First-principles data

With ωB97M-V/SMD//B3LYP-D4, we obtain for the second transition state in the aqueous cleavage of the Si-C bond of Si(OH)3-CH2Cl (a cluster model of a low-k film, as made or after a plasma) by HF2⁻ (3 further explicit waters, etchant at 1 mol/L, associative path; at this point: Si-C breaks and 3 H transfers) a Wiberg bond order (WBO) of the silicon–carbon bond to the leaving group of 0.16, an IAO charge on the central Si atom of 1.94 e and a net atomic charge of the leaving C from IAO population analysis of -0.78 e.

Calculations on the intermediate in the aqueous cleavage of the Si-C bond of Si(OH)3-CH2SiH3 (a cluster model of SiC or SiCO) by HF2⁻ (3 further explicit waters, etchant at 1 mol/L, associative path; at this point: adduct) with ωB97M-V/SMD//B3LYP-D4 yield a Wiberg bond order (WBO) of the silicon–carbon bond to the leaving group of 0.75, an IAO charge on the central Si atom of 1.81 e, a net atomic charge of the leaving C from IAO population analysis of -1.12 e and a Si-F Wiberg bond order (new bond) of 0.43.

With ωB97M-V/SMD//B3LYP-D4, we obtain for the second transition state in the aqueous cleavage of the Si-C bond of Si(OH)F2-CH2SiH3 (a cluster model of SiC or SiCO) by acid hydrolysis with H3O⁺ (3 further explicit waters, etchant at 1 mol/L, associative path; at this point: Si-C breaks and 3 H transfers) a Wiberg bond order (WBO) of the silicon–carbon bond to the leaving group of 0.49, an IAO charge on the central Si atom of 1.92 e and a net atomic charge of the leaving C from IAO population analysis of -1.09 e.

With ωB97M-V/SMD//B3LYP-D4, we obtain for the second transition state in the aqueous cleavage of the Si-C bond of SiF3-CH3 (a cluster model of a low-k organosilicate) by HF with H3O⁺ (3 further explicit waters, etchant at 1 mol/L, its parts already together, associative path; at this point: Si-O forms, Si-C breaks and H transfer) a Wiberg bond order (WBO) of the silicon–carbon bond to the leaving group of 0.46, an IAO charge on the central Si atom of 2.04 e and a net atomic charge of the leaving C from IAO population analysis of -0.87 e.

With ωB97M-V/SMD//B3LYP-D4, we obtain for the first transition state in the aqueous cleavage of the Si-C bond of Si(OH)3-CH2OH (a cluster model of a low-k film, as made or after a plasma) by HF2⁻ (3 further explicit waters, etchant at 1 mol/L, associative path; at this point: Si-F forms) a Wiberg bond order (WBO) of the silicon–carbon bond to the leaving group of 0.77, an IAO charge on the central Si atom of 1.79 e, a net atomic charge of the leaving C from IAO population analysis of -0.46 e and a bond order (Wiberg) of the nascent Si–F bond of 0.19.

Calculations on the Si(OH)3–CH2Cl molecule in water (starting species, no attack yet on the dash-marked bond) with ωB97M-V/SMD//B3LYP-D4 yield a Wiberg bond order (WBO) of the silicon–carbon bond to the leaving group of 0.73, an IAO charge on the central Si atom of 1.87 e, a net atomic charge of the leaving C from IAO population analysis of -0.72 e, a highest occupied orbital eigenvalue ε_H of -10.399 eV and a LUMO energy (may be a diffuse state) of 0.659 eV.

Calculations on the second transition state in the aqueous cleavage of the Si-C bond of Si(OH)3-CH2SiH3 (a cluster model of SiC or SiCO) by F⁻ (3 further explicit waters, etchant at 1 mol/L, associative path; at this point: Si-C breaks and H transfer) with ωB97M-V/SMD//B3LYP-D4 yield a Wiberg bond order (WBO) of the silicon–carbon bond to the leaving group of 0.15, an IAO charge on the central Si atom of 1.94 e and a net atomic charge of the leaving C from IAO population analysis of -1.23 e.

With ωB97M-V/SMD//B3LYP-D4, we obtain for the first transition state in the aqueous oxidation of the Si-C bond of Si(OH)3-CH3 (a cluster model of a low-k organosilicate) by peracetic acid (3 further explicit waters, etchant at 1 mol/L, multistep oxidation; at this point: Si-O forms) a Wiberg bond order (WBO) of the silicon–carbon bond to the leaving group of 0.80, an IAO charge on the central Si atom of 1.80 e, a net atomic charge of the leaving C from IAO population analysis of -0.93 e and a bond order (Wiberg) of the nascent Si–O bond of 0.22.